First-principles data

Calculations on the reaction OMe* + MoCl5 → Cl* + MoCl4(OMe) on α-cristobalite SiO2(101) with 4.9 OCH3 per nm² (1.63 nm² cell, gas at 10 Pa) with transition-state theory on optB88-vdW//r2SCAN+rVV10 (remark: not checked against measurements; with estimated vibrations) yield a log10 of the desorption rate constant of the gaseous product in s⁻¹ at 250 °C of 11.8.
Calculations on tetrakis(dimethylamido)hafnium adsorbed on a full inhibitor layer of (dimethylamino)dimethyl(3,3,3-trifluoropropyl)silane (bound by SiMe2(C2H4CF3)(NMe2) → SiC6H13NF3* + CH3*; 1.3 per nm²) on bare W(110) surface (1.48 nm² supercell, gas pressure 10 Pa) with transition-state theory on r2SCAN+rVV10 (remark: not checked against measurements; the inhibitors move aside, over an unknown barrier; with estimated vibrations) yield a log10 of the equilibrium site occupancy (fraction of sites) by the intact molecule at 250 °C, neglecting reactions of -5.3.
With rev-vdW-DF2//r2SCAN+rVV10, we obtain for bis(N,N'-diisopropylacetamidinato)cobalt adsorbed on bare Ru(0001) surface (simulation cell cross-section 1.57 nm²) (remark: this method missed its lab check on desorption; the adsorbed molecule has a nearly broken bond) a non-dissociative adsorption energy (negative if bound) of -3.97 eV.
Calculations on bis(ethylbenzene)molybdenum adsorbed on chlorinated m-HfO2(-111) (2.3 terminal Cl/nm², 6.9 bridging Cl/nm²) (1.31 nm² supercell, gas pressure 10 Pa) with transition-state theory on optB88-vdW//r2SCAN+rVV10 (remark: not checked against measurements; an electron probably moves on adsorption; includes the strain of a crowded layer) yield a log10 of the equilibrium site occupancy (fraction of sites) by the intact molecule at 250 °C, neglecting reactions of -3.3.
Calculations on the reaction Ru(acac)2(CO)2 → Ru(acac)2(CO)* + CO (Ru(acac)2(CO)2 = bis(acetylacetonato)dicarbonylruthenium) on TiN(111) with a full monolayer of O at the next-layer N lattice sites and 1/3 ML H bonded to O (1.62 nm² supercell, gas pressure 10 Pa) with transition-state theory on r2SCAN+rVV10 (remark: this method missed its lab check on sticking probabilities; the saddle may be that of another motion; with estimated vibrations) yield a log10 of the net rate per site in s⁻¹ at 150 °C, ignoring competing reactions of -17.8, a log10 of the net rate per site in s⁻¹ at 250 °C, ignoring competing reactions of -15.7, a log10 of the net rate per site in s⁻¹ at 350 °C, ignoring competing reactions of -14.2 and a log10 of the net rate per site in s⁻¹ at 450 °C, ignoring competing reactions of -13.1.
Calculations on (cyclopentadienyl)trimethoxohafnium adsorbed on a full inhibitor layer of acetylacetone (enol) (bound by Hacac → C5H7O2* + ½ H2; 2.7 per nm²) on bare Cu(111) surface (simulation cell cross-section 1.48 nm²) with r2SCAN+rVV10 (remark: the inhibitors move aside, over an unknown barrier) yield a d_min(C_molecule–Cu_surface) of 2.87 angstrom, a vertical distance of the precursor's Hf above the undisturbed layer's highest heavy atom of 1.6 angstrom and a net charge of the adsorbed molecule by Bader charge analysis of -0.03 e.